Simulation summary

* lanthanum on titanium's site in a stack of monoclinic HfO2(010) sandwiched between TiN(001) electrodes, interface 1, 1.0 Å from the electrode's outermost plane, site bonded to 5 N and 1 O, 9.4×10¹³ /cm²: DFT (PBEsol) (remark: one site in one model; includes a wider rearrangement of the stack; not checked against measurements) E_form at the electrode E_F vs. dhcp La and hcp Ti 0.74 eV